First-principles data

With r2SCAN+SOC, we obtain for Y2SnN [P63/mmc] an electronic DOS in a window of about ±0.2 eV centered on the Fermi energy of 0.297 states/eV per atom.
With MS0, we obtain for the (10-10) surface of Pb6Se5Te [P-3m1] (11.3 Å thin film) (remark: doubtful: it includes the strain energy of another functional's geometry) a surface energy σ of 0.37 J m⁻².